unsupported (111) nanosheet comprising 2 cationic layers of m-ZrO₂ (P21/c), 4 H₂O(ads) per side per cell, cell area 49 Å² / LDA on r2SCAN+rVV10 geometries (remark: the same calculation in r2SCAN+rVV10 missed its lab check) / surface energy (mean of both faces, relative to the crystal and free H2O at 0 K): -0.51 J m-2 / mean H₂O uptake energy per molecule, relative to the adsorbate-free film (negative if downhill): -1.545 eV
perovskite SrTiO3 with 2 La for Sr and 1 Sr vacancy in 8 formula units, lowest arrangement found, stress-free, space group P-4m2 / r2SCAN+rVV10 (remark: not checked against measurements) / effective coordination number (ECoN) of Sr: 11.4 / maximum deviation of strontium from its ideal crystallographic position: 0.04 Å / ⟨Ti–X⟩ bond length: 1.948 Å / shortest Ti–ligand distance: 1.905 Å / effective coordination number (ECoN) of Ti: 5.9 / maximum deviation of titanium from its ideal crystallographic position: 0.06 Å
scission of surface-bound SiH₃OH into surface-bound SiH₃ and OH on Mo(110) / optB88-vdW//rev-vdW-DF2 (remark: not checked against measurements) / ΔrE for separately adsorbed species: -0.34 eV
splitting of CCCC* into CCC* and C* on Al-terminated θ-CuAl₂(001) / r2SCAN+rVV10//rev-vdW-DF2 (remark: the same calculation in rev-vdW-DF2 missed its lab check; a much lower path may exist) / intrinsic activation energy of the surface step, from the adsorbed reactant: 1.47 eV
the reaction CH2CHCHCH* → CHCHCHCH* + H* on N/Ti-terminated TiN(100) / harmonic transition-state theory on RPBE//rev-vdW-DF2 / 200 °C forward rate constant, log10(k/s⁻¹): -1.4 / 300 °C forward rate constant, log10(k/s⁻¹): 1.0 / 400 °C forward rate constant, log10(k/s⁻¹): 2.7 / log10 of the reverse rate constant in s⁻¹ at 300 °C, per site at unit coverages: 8.1
isolated Na atom on suspended defect-free single-layer h-BN, strained 6% biaxially in tension, as adsorbed / r2SCAN+rVV10 (remark: this method missed its lab check) / distance from the sheet's mid-plane: 3.52 Å
amorphous InGaZnO4 (cooled at 270 K/ps), O atom (bonded to 3 In and 1 Ga at 1.92 to 2.39 Å), defect-free, quenched sample 1 / r2SCAN with semicore states (remark: such values missed their lab check; a learned potential made the glass) / electric quadrupole coupling constant C_Q of the O-17 nucleus: 1.86 MHz
CsCl-type rhodium aluminide / rev-vdW-DF2 / V/N: 13.4 Å3/atom